Calculated properties

Calculations on gaseous Mg(guan)2 (guan: N,N'-diisopropyl-2-dimethylamidoguanidinato) with PBE0-D3(BJ) yield a dipole moment μ of 0.12 D, a HOMO energy level of -5.59 eV, a calculated ΔE_HOMO-LUMO of 5.34 eV, a zero-point vibrational energy of 1523.1 kJ/mol, a standard molar entropy at 298 K of 825 J/(mol K) and a harmonic ν̃ of the most intense IR band of 1528 cm-1.

With ωB97M-V without VV10//ωB97X-D3(BJ), we obtain for gaseous Te(NH2)(NEtMe) (name: amido(ethylmethylamido)tellurium) a permanent dipole moment of 1.74 D.

With scalar-relativistic r2SCAN, we obtain for a neutral Cr atom interacting with a neutral Ba atom in vacuum (lowest electronic state found, positive when Ba carries the partial positive charge) a net electric dipole at a pair distance of 0.3 Å of 1.21 D, a net electric dipole at a pair distance of 0.35 Å of 1.65 D, a net electric dipole at a pair distance of 0.4 Å of -2.55 D, a net electric dipole at a pair distance of 0.45 Å of 0.31 D, a net electric dipole at a pair distance of 0.5 Å of -0.18 D and a net electric dipole at a pair distance of 0.6 Å of -0.32 D.

With scalar-relativistic r2SCAN, we obtain for an isolated pair of neutral C and Br atoms (lowest electronic state found, positive if the Br end is positive) a net electric dipole at a pair distance of 0.125 Å of 0.73 D, a net electric dipole at a pair distance of 0.15 Å of 0.50 D, a net electric dipole at a pair distance of 0.2 Å of 0.19 D, a net electric dipole at a pair distance of 0.25 Å of 0.08 D, a net electric dipole at a pair distance of 0.3 Å of -0.81 D and a net electric dipole at a pair distance of 0.35 Å of -0.07 D.

With ωB97X-D3(BJ), we obtain for gaseous Mo(SiH3)Cp(CO)2 a total dipole moment of 3.51 D.

With scalar-relativistic r2SCAN, we obtain for an isolated pair of neutral Al and Ru atoms (lowest electronic state found, positive if the Ru end is positive) a net electric dipole at a pair distance of 0.2 Å of 0.22 D, a net electric dipole at a pair distance of 0.25 Å of -0.57 D, a net electric dipole at a pair distance of 0.3 Å of -1.23 D, a net electric dipole at a pair distance of 0.35 Å of -1.82 D, a net electric dipole at a pair distance of 0.4 Å of -1.59 D and a net electric dipole at a pair distance of 0.45 Å of 1.28 D.

Calculations on gaseous SeS2 (name: selenium disulfide) with ωB97M-V without VV10//ωB97X-D3(BJ) (remark: spin-contaminated) yield a permanent dipole moment of 1.25 D.

With ωB97M-V without VV10//ωB97X-D3(BJ), we obtain for gaseous SiH3(OSiMe3) (name: (trimethylsiloxy)silane) a permanent dipole moment of 1.04 D.